{"compound": "Al9Ru2", "space_group": "#14", "method": "r2SCAN meta-GGA", "atomic volume [A^3/atom]": 16.2}
{"compound": "InV4GeN2", "space_group": "#187", "method": "r2SCAN meta-GGA", "remark": "metallic, and in good metals electrons carry most of the heat", "carrier thermal conductivity at 300 K according to the Wiedemann–Franz law [W m⁻¹ K⁻¹]": 12, "K/μ": 1.76, "longitudinal wave speed cL [km/s]": 5.85, "speed of sound (transverse waves) [km/s]": 3.33, "average sound velocity [km/s]": 3.70, "Debye temperature [K]": 472, "minimum lattice thermal conductivity [W m⁻¹ K⁻¹]": 1.3}